r2SCAN+SOC gives Ir3RhIn4 (Im-3m, no. 229) (remark: doubtful: the cell and its end members may not have kept one structure) a mixing energy relative to RhIn and IrIn in the Pm-3m structure of -3.167 meV/atom.